Relaxed structures from a DFT study of Ge on B's site at the As core of the 90° Shockley partial in BAs (F-43m)

They can include metastable forms and reference structures, such as a clean host or a free molecule. Learned potentials proposed many of the starting structures, and made any amorphous part.

The defect in the dipole's cell (As288B287Ge, charge -1), relaxed in r2SCAN:
576
Lattice="16.5858 -16.6472 0.0114 18.557 16.6472 -0.0169 0 0 13.5337" pbc="T T T"
As 17.337 -14.206 0.04
B 19.245 -13.492 0.034
As 13.275 -11.464 0.022
As 19.156 -11.421 0.023
B 15.231 -10.748 0.024
B 21.071 -10.699 0.015
As 9.278 -8.685 0.014
As 15.2 -8.664 0.018
As 21.044 -8.645 0.01
B 11.252 -7.97 0.004
B 17.161 -7.968 0.017
As 17.182 -5.891 0.017
B 24.936 -5.255 -0.001
B 7.258 -5.168 0.012
B 13.264 -5.18 0.013
B 19.147 -5.199 0.014
As 24.988 -3.208 0.003
As 30.675 -3.247 0.021
As 7.193 -3.076 0.009
As 13.342 -3.092 0.016
As 19.23 -3.125 0.018
B 26.925 -2.618 0.001
B 3.224 -2.426 0.036
B 15.357 -2.419 0.018
B 21.199 -2.434 0.013
As 21.361 -0.356 0.03
As 15.575 -0.344 0.037
B 17.565 0.348 0.029
B 23.332 0.332 0.037
As 29.965 2.321 0.016
As 17.786 2.421 0.02
As 23.682 2.4 0.002
As 6.492 2.491 0.012
As 12.059 2.552 0.026
B 19.772 3.118 0.021
B 25.738 3.097 0.006
B 31.916 3.101 0.016
B 13.994 3.175 0.01
As 14.073 5.225 0.003
As 19.881 5.194 0.013
As 25.808 5.183 0.007
B 27.824 5.835 0.004
B 16.017 5.899 0.007
B 21.861 5.883 0.013
As 16.055 7.956 0.006
As 21.9 7.968 0.009
B 17.995 8.658 0.007
B 23.869 8.665 0.004
As 17.984 10.727 0.009
As 23.858 10.758 0.003
B 14.122 11.356 0.006
B 19.92 11.433 0.01
As 19.85 13.507 0.017
B 15.964 14.17 0.017
As 27.28 -0.621 0.136
As 32.354 -0.39 0.054
As 3.01 -0.335 0.087
B 30.382 0.251 0.051
B 1.023 0.355 0.068
B 6.745 0.396 0.086
B 11.6 0.569 0.302
B 9.949 0.566 0.998
As 9.324 2.542 1.529
As 10.305 -3.008 1.595
B 26.221 0.266 1.647
B 7.363 5.973 1.643
As 14.408 -14.227 1.724
B 16.333 -13.504 1.725
As 16.236 -11.432 1.715
As 22.041 -11.393 1.697
B 12.251 -10.794 1.71
B 18.173 -10.73 1.712
As 12.235 -8.68 1.702
As 18.14 -8.658 1.708
As 23.934 -8.643 1.675
B 8.288 -7.962 1.707
B 14.211 -7.974 1.711
B 20.083 -7.957 1.703
B 25.874 -7.994 1.687
As 25.88 -5.963 1.689
As 14.231 -5.879 1.711
As 20.104 -5.892 1.703
As 8.292 -5.838 1.698
B 27.827 -5.358 1.69
B 16.215 -5.196 1.711
B 22.055 -5.207 1.693
B 10.282 -5.126 1.652
As 27.837 -3.352 1.682
As 4.249 -3.099 1.728
As 16.297 -3.116 1.717
As 22.131 -3.139 1.698
B 29.725 -2.594 1.719
B 24.086 -2.475 1.692
B 6.205 -2.363 1.738
B 12.386 -2.356 1.688
B 18.289 -2.427 1.714
As 18.479 -0.353 1.737
As 24.28 -0.403 1.699
B 20.48 0.347 1.739
B 33.265 0.337 1.735
B 14.688 0.361 1.733
As 26.723 2.311 1.666
As 14.892 2.437 1.704
As 20.727 2.417 1.718
As 3.643 2.457 1.719
B 28.865 2.953 1.692
B 16.853 3.123 1.708
B 22.754 3.093 1.72
B 5.519 3.198 1.696
B 11.174 3.307 1.685
As 28.824 5.1 1.693
As 16.959 5.194 1.7
As 22.842 5.183 1.708
As 11.202 5.31 1.687
B 13.141 5.931 1.69
B 18.92 5.892 1.702
B 24.837 5.871 1.708
As 13.163 7.965 1.686
As 18.964 7.967 1.7
As 24.867 7.976 1.699
B 15.096 8.646 1.698
B 20.921 8.668 1.7
As 15.086 10.696 1.702
As 20.912 10.75 1.702
B 17.003 11.414 1.702
B 22.866 11.462 1.7
As 16.937 13.481 1.708
B 18.844 14.199 1.709
As 18.64 16.291 1.724
As 29.521 -0.557 1.779
As 12.725 -0.286 1.772
B 3.974 0.379 1.789
As 6.04 -0.263 1.881
As 9.844 -0.238 3.033
As 27.166 -0.589 3.183
B 26.909 -2.603 3.349
B 9.406 -2.299 3.295
B 8.348 3.28 3.251
As 8.33 5.301 3.312
As 17.331 -14.205 3.421
B 19.242 -13.49 3.418
As 13.284 -11.455 3.403
As 19.153 -11.423 3.405
B 15.237 -10.745 3.405
B 21.074 -10.714 3.395
As 9.28 -8.685 3.394
As 15.204 -8.664 3.401
As 21.044 -8.655 3.392
B 11.25 -7.957 3.388
B 17.163 -7.969 3.399
B 22.978 -7.964 3.374
As 17.185 -5.893 3.399
As 22.99 -5.917 3.383
As 11.258 -5.838 3.372
B 24.933 -5.265 3.38
B 13.253 -5.164 3.403
B 19.148 -5.2 3.396
B 7.311 -5.109 3.4
As 24.97 -3.218 3.382
As 30.659 -3.224 3.421
As 13.309 -3.067 3.413
As 19.233 -3.127 3.399
As 7.302 -2.972 3.398
B 3.205 -2.429 3.413
B 15.338 -2.411 3.411
B 21.204 -2.443 3.397
As 21.427 -0.372 3.438
As 32.36 -0.381 3.425
As 2.976 -0.338 3.438
B 23.469 0.307 3.439
B 30.401 0.284 3.439
B 0.995 0.355 3.428
B 11.786 0.394 3.446
B 17.539 0.351 3.428
As 17.782 2.423 3.402
As 23.74 2.376 3.423
As 29.99 2.356 3.386
As 12.021 2.48 3.373
As 6.469 2.559 3.401
B 25.815 3.022 3.391
B 13.97 3.137 3.391
B 19.769 3.122 3.399
B 31.933 3.113 3.389
As 25.839 5.139 3.393
As 14.061 5.201 3.382
As 19.882 5.2 3.393
B 27.837 5.837 3.385
B 16.008 5.885 3.39
B 21.865 5.891 3.392
B 10.249 5.969 3.371
As 16.05 7.948 3.388
As 10.254 7.992 3.375
As 21.908 7.981 3.389
B 12.201 8.627 3.38
B 17.989 8.654 3.391
B 23.884 8.689 3.387
As 12.2 10.654 3.377
As 17.979 10.725 3.392
As 23.886 10.794 3.387
B 14.116 11.37 3.399
B 19.912 11.431 3.393
As 19.838 13.505 3.397
B 15.959 14.175 3.402
As 15.539 -0.337 3.45
B 6.929 0.565 3.702
B 8.572 0.559 4.408
As 9.187 2.524 4.93
As 27.807 -3.287 5.049
As 10.292 -3.008 5.045
B 27.54 0.301 4.952
As 26.978 2.344 5.037
B 7.37 5.958 5.029
As 14.394 -14.225 5.114
B 16.327 -13.51 5.113
As 16.231 -11.437 5.101
As 22.038 -11.386 5.095
B 12.278 -10.757 5.092
B 18.169 -10.736 5.098
As 12.251 -8.661 5.082
As 18.133 -8.666 5.092
As 23.937 -8.65 5.061
B 8.287 -7.97 5.087
B 14.22 -7.965 5.09
B 20.074 -7.97 5.086
B 25.875 -7.986 5.072
As 25.877 -5.957 5.074
As 14.238 -5.877 5.088
As 20.089 -5.91 5.087
As 8.291 -5.846 5.087
B 27.818 -5.318 5.067
B 16.22 -5.197 5.09
B 22.033 -5.238 5.08
B 10.275 -5.129 5.069
As 22.085 -3.187 5.088
As 4.23 -3.115 5.093
As 16.304 -3.12 5.092
B 24.027 -2.574 5.096
B 29.672 -2.514 5.098
B 6.164 -2.366 5.089
B 12.337 -2.351 5.126
B 18.292 -2.427 5.09
As 18.483 -0.353 5.096
As 29.502 -0.419 5.129
B 20.461 0.347 5.094
B 33.238 0.34 5.13
B 3.855 0.374 5.137
As 14.874 2.435 5.093
As 20.717 2.419 5.086
As 3.638 2.462 5.1
B 16.845 3.119 5.088
B 22.736 3.1 5.082
B 28.952 3.076 5.077
B 5.522 3.217 5.097
B 11.125 3.177 5.06
As 11.174 5.236 5.059
As 16.956 5.191 5.083
As 22.838 5.185 5.079
As 28.875 5.165 5.076
B 13.121 5.891 5.072
B 18.917 5.89 5.082
B 24.838 5.863 5.068
As 13.153 7.935 5.067
As 18.962 7.965 5.08
As 24.867 7.97 5.072
B 15.089 8.63 5.078
B 20.918 8.664 5.079
As 15.084 10.685 5.08
As 20.908 10.744 5.08
B 17.002 11.413 5.085
B 22.857 11.453 5.077
As 16.938 13.485 5.09
B 18.849 14.199 5.095
As 18.647 16.29 5.121
As 24.234 -0.556 5.22
As 5.805 -0.284 5.182
As 12.49 -0.261 5.247
B 14.566 0.367 5.153
As 26.512 -0.594 6.424
As 8.678 -0.266 6.412
B 26.835 -2.602 6.699
B 9.139 -2.329 6.67
B 25.801 3.008 6.714
B 8.345 3.26 6.664
As 25.832 5.131 6.737
As 8.321 5.287 6.717
B 10.248 5.95 6.748
As 10.253 7.981 6.749
As 12.199 10.651 6.738
As 17.334 -14.207 6.808
B 19.243 -13.495 6.802
As 13.279 -11.454 6.791
As 19.152 -11.426 6.791
B 15.234 -10.746 6.794
B 21.067 -10.706 6.782
As 9.278 -8.687 6.781
As 15.201 -8.663 6.786
As 21.037 -8.656 6.778
B 11.253 -7.971 6.771
B 17.16 -7.97 6.785
B 22.97 -7.976 6.758
As 11.271 -5.861 6.754
As 17.178 -5.894 6.785
As 22.975 -5.937 6.768
B 24.917 -5.312 6.777
B 7.259 -5.168 6.778
B 13.263 -5.18 6.78
B 19.141 -5.204 6.781
As 24.932 -3.293 6.777
As 30.658 -3.222 6.771
As 7.195 -3.076 6.775
As 13.341 -3.092 6.781
As 19.218 -3.131 6.786
B 3.225 -2.425 6.802
B 15.354 -2.419 6.783
B 21.182 -2.444 6.781
As 21.332 -0.367 6.792
As 32.316 -0.391 6.833
As 15.565 -0.344 6.795
B 17.548 0.348 6.781
B 23.292 0.301 6.806
B 30.294 0.299 6.845
B 1.019 0.355 6.831
As 17.779 2.421 6.779
As 23.697 2.366 6.753
As 29.971 2.37 6.796
As 6.492 2.491 6.779
As 12.058 2.552 6.792
B 19.765 3.121 6.775
B 31.927 3.112 6.792
B 13.994 3.173 6.777
As 14.073 5.221 6.77
As 19.878 5.196 6.772
B 27.833 5.831 6.763
B 16.016 5.897 6.772
B 21.858 5.885 6.768
As 16.056 7.954 6.77
As 21.899 7.97 6.769
B 12.199 8.62 6.751
B 17.994 8.658 6.772
B 23.868 8.67 6.762
As 17.984 10.728 6.774
As 23.858 10.761 6.766
B 14.113 11.369 6.761
B 19.92 11.433 6.775
As 19.851 13.508 6.782
B 15.955 14.172 6.781
As 3.009 -0.335 6.852
B 6.747 0.396 6.853
B 11.6 0.568 7.069
B 9.95 0.565 7.766
B 26.167 0.253 8.266
As 9.325 2.542 8.296
As 23.935 -8.645 8.444
B 27.822 -5.336 8.424
B 10.281 -5.127 8.419
As 27.824 -3.314 8.393
As 10.305 -3.008 8.362
As 26.713 2.301 8.424
B 24.833 5.868 8.431
B 7.364 5.971 8.412
As 24.865 7.974 8.444
As 14.406 -14.226 8.498
B 16.332 -13.505 8.496
As 16.235 -11.434 8.485
As 22.042 -11.394 8.464
B 12.249 -10.795 8.481
B 18.171 -10.732 8.481
As 12.233 -8.681 8.47
As 18.137 -8.661 8.476
B 8.286 -7.964 8.47
B 14.209 -7.976 8.479
B 20.079 -7.961 8.471
B 25.878 -8.001 8.459
As 25.882 -5.972 8.46
As 14.228 -5.881 8.479
As 20.096 -5.897 8.472
As 8.291 -5.839 8.464
B 16.211 -5.198 8.478
B 22.046 -5.216 8.462
As 4.25 -3.099 8.493
As 16.29 -3.118 8.484
As 22.111 -3.15 8.469
B 29.731 -2.594 8.484
B 24.062 -2.488 8.459
B 6.206 -2.363 8.503
B 12.386 -2.357 8.455
B 18.276 -2.428 8.48
As 18.441 -0.352 8.487
As 24.195 -0.405 8.484
As 12.725 -0.286 8.539
B 20.415 0.348 8.477
B 33.256 0.338 8.497
B 14.688 0.36 8.499
As 14.892 2.435 8.471
As 20.707 2.418 8.465
As 3.644 2.456 8.486
B 28.862 2.957 8.473
B 16.852 3.123 8.472
B 22.736 3.1 8.453
B 5.52 3.198 8.463
B 11.175 3.306 8.453
As 28.819 5.102 8.465
As 16.959 5.194 8.465
As 22.835 5.186 8.454
As 11.202 5.309 8.456
B 13.141 5.93 8.457
B 18.919 5.892 8.465
As 13.163 7.964 8.451
As 18.964 7.967 8.464
B 15.096 8.644 8.457
B 20.921 8.667 8.462
As 15.086 10.694 8.456
As 20.913 10.749 8.467
B 17.004 11.412 8.464
B 22.866 11.462 8.463
As 16.938 13.48 8.469
B 18.845 14.198 8.47
As 18.638 16.289 8.483
As 29.568 -0.561 8.598
As 6.042 -0.263 8.646
B 3.977 0.378 8.553
As 27.249 -0.639 9.734
As 9.845 -0.238 9.801
B 8.349 3.28 10.019
B 22.982 -7.96 10.142
As 22.995 -5.91 10.15
As 11.256 -5.839 10.14
B 24.942 -5.255 10.148
As 24.986 -3.202 10.138
B 26.939 -2.618 10.083
B 9.407 -2.3 10.063
As 12.022 2.48 10.141
B 25.736 3.091 10.11
As 14.062 5.202 10.15
As 25.804 5.179 10.124
As 8.331 5.301 10.08
B 27.821 5.834 10.148
B 10.251 5.969 10.14
As 10.255 7.992 10.145
B 12.198 8.638 10.138
B 23.884 8.683 10.145
As 12.197 10.673 10.13
As 23.886 10.791 10.149
As 17.334 -14.206 10.188
B 19.244 -13.489 10.185
As 13.276 -11.464 10.173
As 19.155 -11.421 10.173
B 15.232 -10.75 10.174
B 21.076 -10.712 10.163
As 9.274 -8.685 10.162
As 15.201 -8.668 10.169
As 21.046 -8.652 10.16
B 11.245 -7.96 10.155
B 17.16 -7.971 10.167
As 17.181 -5.895 10.167
B 13.251 -5.165 10.171
B 19.143 -5.201 10.164
B 7.31 -5.11 10.166
As 30.681 -3.258 10.177
As 13.307 -3.068 10.181
As 19.224 -3.129 10.166
As 7.301 -2.973 10.165
B 3.205 -2.43 10.178
B 15.335 -2.412 10.18
B 21.188 -2.437 10.16
As 21.334 -0.358 10.155
As 32.386 -0.39 10.2
As 2.979 -0.339 10.198
As 15.536 -0.337 10.22
B 23.296 0.329 10.156
B 30.431 0.263 10.229
B 1.001 0.354 10.187
B 11.788 0.393 10.215
B 17.532 0.351 10.197
As 29.973 2.326 10.166
As 17.779 2.423 10.168
As 23.672 2.398 10.16
As 6.47 2.559 10.168
B 13.972 3.137 10.159
B 19.766 3.123 10.161
B 31.921 3.104 10.166
As 19.881 5.2 10.156
B 16.01 5.885 10.156
B 21.863 5.892 10.151
As 16.05 7.949 10.152
As 21.907 7.98 10.152
B 17.991 8.652 10.156
As 17.979 10.723 10.157
B 14.126 11.352 10.152
B 19.913 11.429 10.158
As 19.839 13.503 10.162
B 15.97 14.168 10.163
B 6.929 0.564 10.469
B 8.571 0.559 11.176
Ge 26.359 0.237 11.729
As 9.188 2.524 11.697
As 12.24 -8.672 11.849
As 23.941 -8.644 11.828
B 25.876 -7.977 11.84
As 25.884 -5.943 11.842
B 27.824 -5.307 11.831
B 22.045 -5.218 11.844
B 10.275 -5.129 11.837
As 27.845 -3.277 11.822
As 22.109 -3.16 11.847
As 10.292 -3.008 11.813
B 24.062 -2.511 11.842
As 24.093 -0.458 11.844
As 26.789 2.546 11.822
B 11.125 3.177 11.828
As 28.845 5.136 11.845
As 11.174 5.236 11.827
As 22.828 5.195 11.847
B 13.12 5.897 11.837
B 24.825 5.876 11.836
B 7.372 5.961 11.796
As 13.151 7.944 11.831
As 18.963 7.963 11.849
As 24.861 7.977 11.839
B 15.091 8.629 11.845
B 20.92 8.661 11.848
As 15.086 10.68 11.848
As 20.908 10.741 11.848
B 22.858 11.448 11.843
As 14.4 -14.232 11.881
B 16.329 -13.51 11.879
As 16.233 -11.436 11.868
As 22.04 -11.384 11.862
B 12.262 -10.776 11.859
B 18.171 -10.733 11.864
As 18.137 -8.662 11.859
B 8.284 -7.969 11.854
B 14.214 -7.972 11.858
B 20.079 -7.962 11.852
As 14.234 -5.882 11.856
As 20.097 -5.899 11.853
As 8.29 -5.846 11.854
B 16.217 -5.199 11.858
As 4.229 -3.118 11.86
As 16.303 -3.121 11.861
B 29.75 -2.572 11.862
B 6.163 -2.367 11.856
B 12.337 -2.351 11.894
B 18.29 -2.427 11.86
As 29.564 -0.535 11.89
As 18.479 -0.351 11.871
As 5.804 -0.284 11.948
B 33.274 0.334 11.895
B 3.853 0.374 11.902
B 14.571 0.368 11.925
B 20.452 0.351 11.864
As 14.878 2.436 11.863
As 20.707 2.423 11.855
As 3.64 2.463 11.866
B 28.909 3.01 11.85
B 16.849 3.119 11.859
B 22.716 3.115 11.85
B 5.523 3.218 11.864
As 16.958 5.193 11.851
B 18.92 5.888 11.851
B 17.004 11.409 11.851
As 16.942 13.48 11.859
B 18.853 14.198 11.86
As 18.665 16.292 11.881
As 12.493 -0.262 12.017
As 8.677 -0.266 13.179
B 9.138 -2.329 13.437
B 8.345 3.26 13.43
B 22.979 -7.958 13.523
As 11.271 -5.861 13.521
As 22.995 -5.91 13.532
As 8.321 5.288 13.483
B 10.247 5.952 13.514
As 10.252 7.985 13.515
B 12.199 8.626 13.519
As 12.2 10.658 13.513
